LaB6 (lanthanum hexaboride) (space group Pm-3m); DFT (PBEsol); ΔEf -0.56 eV per atom; vs experiment: formation enthalpy = -400 kJ/mol, or -0.592 eV/atom (cubic hexaboride)
tetragonal CsAuI3 (space group I4/mmm); DFT (PBE); ΔEf -0.86 eV per atom
ZrSnSe4 (space group P2/m), 2D sheet, 1L; optB88-vdW (remark: doubtful: it includes the strain energy of another functional's geometry); ΔEf -0.72 eV per atom
BaSrZrSnO6 (space group F-43m); DFT (r2SCAN); ΔEf -3.04 eV per atom
Cu3TaSe4 (space group P-43m); DFT (LDA) (remark: doubtful: it includes the strain energy of another functional's geometry); ΔEf -0.35 eV per atom
TaNbMoP3 (space group Amm2); SevenNet-0 (machine-learned potential); ΔEf -0.84 eV per atom
HfTiZr2O8 (space group C222); DFT (PBE); ΔEf -3.37 eV per atom
InGa2AlP3Sb (space group Pm); PBEsol+D3 (remark: doubtful: it includes the strain energy of another functional's geometry); ΔEf -0.26 eV per atom
Al4GeO8 (space group C2/m); vdW-DF-cx (remark: doubtful: it includes the strain energy of another functional's geometry); ΔEf -2.81 eV per atom
SrCaF4 (space group R-3m); PET-MAD-S 1.6 (machine-learned potential); ΔEf -4.26 eV per atom
FeCoNi (space group Imm2); DFT (PBEsol); ΔEf 0.02 eV per atom
Na2CdS2 (space group Ibam); DFT (PBEsol); ΔEf -0.88 eV per atom
Ti2TaNbCo12 (space group I4/mmm); PET-OMat-S (machine-learned potential); ΔEf -0.23 eV per atom
PbMg2I3Br3 (space group Pm); rVV10 (remark: doubtful: it includes the strain energy of another functional's geometry); ΔEf -1.39 eV per atom
RhCo2 (space group Immm); DFT (PBE); ΔEf 0.07 eV per atom
chalcopyrite silver gallium ditelluride; r2SCAN+D3(BJ) (remark: doubtful: it includes the strain energy of another functional's geometry); ΔEf -0.32 eV per atom; vs experiment: formation enthalpy = -140.2 kJ/mol